formula  case  method  remark  magnetic moment within the departing fragment's atomic spheres (at 20.04 fs) [μB]  magnetic moment within the departing fragment's atomic spheres (at 44.04 fs) [μB]  magnetic moment within the departing fragment's atomic spheres (at 71.04 fs) [μB]  magnetic moment within the departing fragment's atomic spheres (at 104.04 fs) [μB]  magnetic moment within the departing fragment's atomic spheres (at 146.04 fs) [μB]  magnetic moment within the departing fragment's atomic spheres (at 203.04 fs) [μB]
reconstructed, initially unterminated m-HfO2(001) with 2 Br substituting for each O (2.8 per nm²)  recoil ejection of HfBr2 from the surface, kick along the outward normal to the group HfBr2 as a whole with ligands that it shared with its neighbours, which has 3 Hf-O and 2 Br-Hf bonds to the surface and whose Hf lies 2.47 Å below the highest atom, 1.06 nm² cell at 0 K, one trajectory after a recoil of 11.77 eV, the departing fragment being the kicked atoms with any ligands that hung on them, less any that have broken away  r2SCAN molecular dynamics  may be off, as the trajectory didn't conserve energy well  0.00  0.00  0.00  0.00  0.00  0.00